Calculated properties

When gaseous ReI4⁻ (quintet, anion of: rhenium tetraiodide) is calculated with ωB97X-D3(BJ), the distance from the rhenium centre to a ligand iodine atom is 2.629 Å, the narrowest I–Re–I angle is 94 ° and the largest I–Re–I bond angle is 151 °.